Calculated properties

Cu3GaTe4 (I-42m, tetragonal), with the lattice vectors of Ag3GaTe4 by PET-OMat-S (machine-learned potential) -> bulk modulus 21 GPa
CuAgSb2O4 (Pmn21, orthorhombic) by hybrid DFT (HSE06) -> calculated smallest direct gap 1.317 eV
Ti2CuAl (Pmmm, orthorhombic), -1.5% equibiaxial strain in (001) by DFT-PBEsol -> calculated band gap 0.00 eV
NpPSe (P4/nmm, tetragonal) by hybrid DFT (HSE06) -> calculated band gap 0.00 eV